Simulation summary

At the DFT-r2SCAN level, ordered Mg0.75Zn0.25O in #187 shows an energy of formation of -2.63 eV/atom.
According to WC, Ba3P2Se8 in #166 (remark: doubtful: it includes the strain energy of another functional's geometry) has an energy of formation of -1.02 eV/atom.
At the DFT (LDA) level, Sr2B2S5 in P1 (remark: doubtful: it includes the strain energy of another functional's geometry) shows an energy of formation of -1.25 eV/atom.
According to mBEEF, the potassium indium chloride K2InCl5 in #5 has an energy of formation of -1.81 eV/atom.
According to DFT (LDA), the platinum zinc silicide PtZnSi in #216 has an energy of formation of -0.45 eV/atom.
At the DFT-PBEsol level, the yttrium lutetium scandium oxide Y6LuScO2 in #225 shows an energy of formation of -1.17 eV/atom.
According to r2SCAN+D3(BJ)-ATM, Ga4N3P in #215 has an energy of formation of -0.42 eV/atom.
According to DFT-r2SCAN, Co4Ni4AsP3 in #107 has an energy of formation of -0.40 eV/atom.
At the SCAN+rVV10 level, LiICl2 in #194 shows an energy of formation of -1.23 eV/atom.
According to PET-OMAD-S (machine-learned potential), the scandium yttrium aluminum nitride ScY2AlN4 in #10 has an energy of formation of -1.64 eV/atom.
At the DFT-r2SCAN level, rubidium aluminate in #122 shows an energy of formation of -2.84 eV/atom.
According to PET-OMat-S (machine-learned potential), the Sc-Cu-Ga compound Sc3CuGa5 in #189 has an energy of formation of -0.57 eV/atom.